When zinc-blende gallium arsenide is calculated with PBE, the Hill shear modulus is 39.66 GPa, the aggregate Young's modulus Y (VRH) is 98.13 GPa, the C11 is 99.56 GPa, the C12 is 43.51 GPa, the C44 is 50.05 GPa and the νH is 0.237. Experiment gives GaAs (F-43m) a shear modulus of 46.6 GPa, a Young's modulus of 120 GPa (zincblende), a C11 of 118.8 GPa (single crystal, 298 K, adiabatic), a C12 of 53.2 GPa, a C44 of 60 GPa (cubic) and a Poisson's ratio of 0.25.
When RbNa2FeF5 (P4/mbm) is calculated with PBE+U, the total magnetic moment per atom is 0.44 μ_B/atom.
When AuGaAlP₃ (P3m1) is calculated with PET-OMat-S (machine-learned potential), the frequency of the lowest Γ-point optical mode (negative values denote imaginary frequencies) is 56.71 cm^-1.
We ran SCAN on CsTlI₂ (P-3m1) and found that its electron band mass is 0.41 m₀.
When TaVS₅ (Pm) (under 5 GPa) is calculated with LDA, the V/N is 17.5 A^3/atom.
We ran SevenNet-l3i5 (machine-learned potential) on SrCdO₂ (R-3m) and found that its B0 is 93 GPa.
We ran PBE on ordered In₀.₅Al₀.₅AsN₂ (P-4m2) and found that its volumetric mass density is 5.172 g/cm^3, its mean nearest-neighbor separation is 2.062 Å, its lattice parameter a is 3.585 Å, its unit-cell parameter c is 8.684 Å and its average nearest-neighbor distance at the 4-coordinate As site is 2.090 Å.
When NbCoSn (F-43m) (biaxially strained by +1.5% in the (001) plane, cell otherwise fixed) is calculated with r2SCAN, the total energy per atom referenced to zero strain is 9.468 meV per atom and the mean in-plane stress σ∥ (positive = tensile) is 5.741 GPa.